Computed values

When Ti2Nb3Ru5 (P4/mmm) (+3% shear strain between [001] and [110]) is calculated with PET-MAD-S 1.6 (machine-learned potential), the energy relative to the unstrained cell is 3.008 meV/atom and the shear stress is 2.063 GPa.
We ran r²SCAN+D3(BJ) on S3Sb4Se2Te (#156) (under uniaxial strain of +1.5% in the [1-100] direction) and found that its energy relative to the unstrained cell is 1.225 meV/atom and its uniaxial stress, positive in tension is 0.986 GPa.